PBE+U gives Li3Cr2FeO6 (space group C2/m) a largest on-site spin moment of 4.260 μB.

DFT-PBEsol predicts that Eu2AgCuSb2 (space group P-6m2) has a largest on-site spin moment of 6.576 μB.